First-principles data

We ran r²SCAN+rVV10 on I4/mmm Ba4Sb2O(101) on Cmc21 Si2N2O(110) and found that its interface separation energy is 2.31 J/m2, its shortest interfacial contact distance is 1.60 Å and its potential step due to the interface dipole is -2.89 eV.
When a film of rock-salt NaI(110) on orthorhombic YAlO3(100) is calculated with r²SCAN+rVV10, the interface separation energy is 0.567 J/m2, the shortest interfacial contact distance is 2.27 Å and the potential step due to the interface dipole is -0.251 eV.
When a film of hexagonal Ti(0001) on cubic ZrRu(111), lattice match 4 is calculated with r²SCAN+rVV10, the interface separation energy is 4.86 J/m2, the shortest interfacial contact distance is 2.29 Å and the junction contact potential is 0.338 eV.
We ran r²SCAN+rVV10 with HSE06 band edges on the orthorhombic Sb2S3(100)/tetragonal CuInS2(110) interface and found that its valence-band offset (film minus the substrate) is -0.611 eV and its conduction-band offset (film minus the substrate) is -0.0147 eV.
When a film of orthorhombic Ba3P4(110) on cubic MgRh2O4(100) is calculated with r²SCAN+rVV10, the interface separation energy is 2.94 J/m2, the shortest interfacial contact distance is 1.55 Å and the potential step due to the interface dipole is -2.15 eV.
We ran HSE06 with r²SCAN's spin-orbit shift on PbO on PbFI and found that its calculated band gap of the bottom layer is 2.77 eV and its calculated band gap of the top layer is 3.56 eV.
When a film of tetragonal TaMoN(001) on orthorhombic Nb2C(201) is calculated with r²SCAN+rVV10, the interface separation energy is 3.32 J/m2, the shortest interfacial contact distance is 2.12 Å and the junction contact potential is -1.33 eV.
When R-3m RbLaO2(0001) on P63mc GaN(0001)A, fit 2 is calculated with r²SCAN+rVV10 with HSE06 band edges, the valence-band offset (film minus the substrate) is 2.31 eV and the conduction-band offset (film minus the substrate) is 3.86 eV.